Simulation summary

We ran LC-ωPBE on C5N4 [R3c] and found that its computed lowest direct bandgap is 13.70 eV.
We ran rVV10 on InGaSTe [P-3m1] (-1% biaxial strain in the (0001) plane) and found that its min. optical phonon freq. at Γ (imag. as negative) is 19.17 1/cm.
When CsCaP [P4/nmm] (+1% (001) biaxial strain) is calculated with BEEF-vdW, the strain-induced change in total energy is 0.899 meV atom⁻¹ and the mean in-plane stress σ_∥ (positive = tensile) is 0.407 GPa.
We ran r2SCAN on In6P2As3Sb [Pmm2] and found that its min. optical phonon freq. at Γ (imag. as negative) is 38.27 1/cm, its κ_l,avg (300 K) is 14.95 W/m-K and its average lattice thermal conductivity of the isotopically pure crystal at 300 K is 14.98 W/m-K.
We ran HSE06 on CaMn2Bi2 [P-3m1] (remark: not the ground state) and found that its total magnetic moment per atom is 2.00 Bohr magnetons per atom.
We ran SevenNet-0+D3(BJ) (machine-learned potential) on AlGa3CO4 [Cc] and found that its v_t (polycrystal) is 3.191 km/s and its Debye temperature from elastic wave velocities is 446.8 K.
We ran HSEsol on InNiSb [F-43m] and found that its V/N is 19.2 Å^3/atom.
When TiRh2Al3 [P4/mmm] ((001) in-plane biaxial strain of +1.5%, no out-of-plane cell relaxation) is calculated with HISS (remark: without LO-TO splitting), the maximum zone-center phonon frequency (no LO-TO splitting) is 399 1/cm.